DFT results

NH2⁺ + GaF + 2e⁻ fragmentation channel of gas-phase GaF(NH2) under electron impact by ωB97M-V//ωB97X-D3(BJ) (remark: not checked against measurements) → thermodynamic threshold (T = 0 K) 12.23 eV
gas-phase dissociative ionization e⁻ + Nb(NtBu)Cl2 → Nb(NtBu)Cl⁺ + Cl + 2 e⁻ by PBE0-D3(BJ)//ωB97X-D3(BJ) (remark: not checked against measurements) → thermodynamic threshold (T = 0 K) 11.69 eV
NO⁻ formation by electron attachment to gas-phase NOI with loss of a neutral iodine atom by r²SCAN-D4//ωB97X-D3(BJ) (remark: not checked against measurements) → thermodynamic threshold (T = 0 K) 0.70 eV
gas-phase dissociative electron attachment e⁻ + Hdmap → (CH3)2NCH2CHCH3 + OH⁻, parent molecule: 1-dimethylamino-2-propanol by B2GP-PLYP-D3(BJ)//ωB97X-D3(BJ) (remark: not checked against measurements) → thermodynamic threshold (T = 0 K) 2.29 eV
gas-phase dissociative ionization e⁻ + GeCpCl3 → GeCpCl2 + Cl⁺ + 2 e⁻ by PBE0-D3(BJ)//ωB97X-D3(BJ) (remark: not checked against measurements) → thermodynamic threshold (T = 0 K) 16.84 eV
the gas-phase dissociative ionization e⁻ + La(SiH3)Cl2 → LaCl2⁺ + SiH3 + 2 e⁻ by PBE0-D3(BJ)//ωB97X-D3(BJ) (remark: not checked against measurements) → thermodynamic threshold (T = 0 K) 8.26 eV
gas-phase dissociative ionization e⁻ + NHEt → NEt + H⁺ + 2 e⁻, parent molecule: ethylaminyl radical by B2GP-PLYP-D3(BJ)//ωB97X-D3(BJ) (remark: not checked against measurements) → thermodynamic threshold (T = 0 K) 17.14 eV
gas-phase ion-pair formation e⁻ + Zn(NEtMe) → Zn⁺ + NEtMe⁻ + e⁻ by PBE0-D3(BJ)//ωB97X-D3(BJ) (remark: not checked against measurements) → thermodynamic threshold (T = 0 K) 9.18 eV
gas-phase dissociative electron attachment e⁻ + Ta(NtBu)(NMe2)2 → Ta(NMe2)2⁻ + NtBu by ωB97M-V//ωB97X-D3(BJ) (remark: not checked against measurements) → thermodynamic threshold (T = 0 K) 5.73 eV
gas-phase ion-pair formation e⁻ + Ga(EtCp)Me2 → GaMe2⁺ + EtCp⁻ + e⁻ by B2GP-PLYP-D3(BJ)//ωB97X-D3(BJ) (remark: not checked against measurements) → thermodynamic threshold (T = 0 K) 7.18 eV
Zr(SiCl3)Cl2 + Cl⁻ channel of DEA to gaseous Zr(SiCl3)Cl3 by PBE0-D3(BJ)//ωB97X-D3(BJ) (remark: not checked against measurements) → thermodynamic threshold (T = 0 K) 1.02 eV
the gas-phase dissociative electron attachment e⁻ + FeCp(SiH3)(CO) → Fe(SiH3)(CO)⁻ + Cp by PBE0-D3(BJ)//ωB97X-D3(BJ) (remark: not checked against measurements; the double hybrid and the other functionals disagree) → thermodynamic threshold (T = 0 K) 1.89 eV
gas-phase DEA channel GaCl(OH2) + e⁻ → GaCl⁻ + H2O by B2GP-PLYP-D3(BJ)//ωB97X-D3(BJ) (remark: not checked against measurements) → thermodynamic threshold (T = 0 K) 0.12 eV
the gas-phase dissociative electron attachment e⁻ + InMe3(NHMe2) → InMe3⁻ + HNMe2 by r²SCAN-D4//ωB97X-D3(BJ) (remark: not checked against measurements) → thermodynamic threshold (T = 0 K) 0.46 eV
the gas-phase dissociative electron attachment e⁻ + Nb(O)H2 → NbH2⁻ + O by r²SCAN-D4//ωB97X-D3(BJ) (remark: not checked against measurements) → thermodynamic threshold (T = 0 K) 6.72 eV
the gas-phase dissociative ionization e⁻ + AlH2I → AlHI⁺ + H + 2 e⁻ by CCSD(T)//ωB97X-D3(BJ) (remark: not checked against measurements) → thermodynamic threshold (T = 0 K) 10.61 eV
gas-phase dissociative ionization e⁻ + NHiPr → iPr + NH⁺ + 2 e⁻, parent molecule: isopropylaminyl radical by CCSD(T)//ωB97X-D3(BJ) (remark: not checked against measurements; a ground state's spin is unsure; spin-contaminated) → thermodynamic threshold (T = 0 K) 16.77 eV
gas-phase dissociative electron attachment e⁻ + Ta(OEt)5 → Ta(OEt)4 + OEt⁻ by ωB97M-V//ωB97X-D3(BJ) (remark: not checked against measurements) → thermodynamic threshold (T = 0 K) 2.89 eV
gas-phase dissociative ionization e⁻ + AlMe(OH2) → AlMe⁺ + H2O + 2 e⁻ by CCSD(T)//ωB97X-D3(BJ) (remark: not checked against measurements) → thermodynamic threshold (T = 0 K) 8.12 eV
gas-phase EI fragmentation GeH2Br + e⁻ → [GeH2]⁺ (ion–neutral complex) + Br + 2e⁻ by CCSD(T)//ωB97X-D3(BJ) (remark: not checked against measurements) → thermodynamic threshold (T = 0 K) 11.27 eV
gas-phase dissociative ionization e⁻ + ZrEtCl → ZrEt⁺ (rearranged) + Cl + 2 e⁻ by r²SCAN-D4//ωB97X-D3(BJ) (remark: not checked against measurements; a ground state's spin is unsure) → thermodynamic threshold (T = 0 K) 11.18 eV
BF(NH2)⁻ formation by electron attachment to gas-phase BF2(NH2) with loss of a neutral fluorine atom by r²SCAN-D4//ωB97X-D3(BJ) (remark: not checked against measurements) → thermodynamic threshold (T = 0 K) 6.91 eV
the gas-phase dissociative ionization e⁻ + SeCl(NHMe) → SeCl⁺ + NHMe + 2 e⁻ by ωB97M-V//ωB97X-D3(BJ) (remark: not checked against measurements) → thermodynamic threshold (T = 0 K) 11.79 eV
gas-phase electron-impact dissociative ionization e + CFClBr2 → CFClBr⁺ + Br + 2e by B2GP-PLYP-D3(BJ)//ωB97X-D3(BJ) (remark: this method's mean absolute error is over its lab check's limit) → thermodynamic threshold (T = 0 K) 10.51 eV
gas-phase electron-impact dissociative ionization e + SnH3F → SnH3⁺ + F + 2e by r²SCAN-D4//ωB97X-D3(BJ) (remark: not checked against measurements) → thermodynamic threshold (T = 0 K) 12.71 eV
gas-phase ion-pair formation e⁻ + GeMeF3 → GeMeF2⁺ + F⁻ + e⁻ by r²SCAN-D4//ωB97X-D3(BJ) (remark: not checked against measurements) → thermodynamic threshold (T = 0 K) 10.49 eV
the gas-phase dissociative electron attachment e⁻ + Ti(NH2)2(NMe2) → Ti(NH2)(NMe2)⁻ + NH2 by B2GP-PLYP-D3(BJ)//ωB97X-D3(BJ) (remark: not checked against measurements; spin-contaminated) → thermodynamic threshold (T = 0 K) 3.89 eV
the gas-phase dissociative ionization e⁻ + GeMe2(NH2)2 → GeMe(NH2)2⁺ + CH3 + 2 e⁻ by PBE0-D3(BJ)//ωB97X-D3(BJ) (remark: not checked against measurements) → thermodynamic threshold (T = 0 K) 9.11 eV
gas-phase dissociative ionization e⁻ + Te(vinyl)2 → Te(vinyl) + C2H3⁺ + 2 e⁻ by r²SCAN-D4//ωB97X-D3(BJ) (remark: not checked against measurements) → thermodynamic threshold (T = 0 K) 11.18 eV
the gas-phase dissociative electron attachment e⁻ + GeFI → GeI⁻ + F by PBE0-D3(BJ)//ωB97X-D3(BJ) (remark: not checked against measurements) → thermodynamic threshold (T = 0 K) 3.61 eV
the gas-phase dissociative electron attachment e⁻ + Hf(MeCp)2Me(OMe) → Hf(MeCp)2Me⁻ + OCH3 by ωB97M-V//ωB97X-D3(BJ) (remark: not checked against measurements) → thermodynamic threshold (T = 0 K) 4.49 eV
the gas-phase dissociative ionization e⁻ + SiCl2 → SiCl + Cl⁺ + 2 e⁻ by B2GP-PLYP-D3(BJ)//ωB97X-D3(BJ) (remark: not checked against measurements) → thermodynamic threshold (T = 0 K) 17.27 eV